{"compound": "a free-standing (111) film of 6 cation layers cut from monoclinic (P21/c) ZrO2", "system": "bare, doped with 1 La for Zr and 1 interstitial H per 49 Å² cell, dopants in the outermost cation layer", "method": "r²SCAN+rVV10", "remark": "not checked against measurements", "solution energy E_sol referenced to h-La2O3, H2O and m-ZrO2 [eV per La]": -1.853, "vacuum-level offset of the doped film minus that of the undoped film (dopant-side face relative to the opposite face) [eV]": -0.97}
{"compound": "slab model of the tetragonal Hf0.5Zr0.5O2 (101) surface (P42/nmc, free-standing, 6 cation layers)", "system": "indexed on a 3.6 × 3.6 × 5.2 Å cell, Hf and Zr in alternate planes, bare, doped with 1 La for Hf and 1 F for O per 45 Å² cell, dopants in the outermost cation layer", "method": "r²SCAN on r²SCAN+rVV10 geometries", "remark": "not checked against measurements; the doped film is only metastable", "E_sol(La), hexagonal La2O3 and HF consumed, monoclinic HfO2 and H2O released [eV per La]": -2.948, "vacuum-level offset of the doped film minus that of the undoped film (dopant-side face relative to the opposite face) [eV]": -0.45}
{"compound": "a free-standing (101) film of 6 cation layers cut from anatase (I41/amd) TiO2", "system": "2×1 cell, bare, doped with 2 La for Ti and 1 O vacancy per 39 Å² cell, dopants in the outermost cation layer", "method": "LDA on r²SCAN+rVV10 geometries", "remark": "not checked against measurements", "solution energy (taking up hexagonal La2O3 and giving off rutile TiO2) [eV per La]": 0.368, "vacuum-level offset of the doped film minus that of the undoped film (dopant-side face relative to the opposite face) [eV]": -1.05}
{"compound": "a free-standing (111) film of 6 cation layers cut from polar orthorhombic (Pca21) HfO2", "system": "polar axis c, with 1 × (OH⁻ added on the positive face and H⁺ added on the negative face), doped with 2 La for Hf and 1 O vacancy per 45 Å² cell, dopants in the middle layers", "method": "LDA on r²SCAN+rVV10 geometries", "remark": "not checked against measurements", "La dissolution energy from hexagonal-phase La2O3, with monoclinic HfO2 as by-product [eV per La]": 0.273}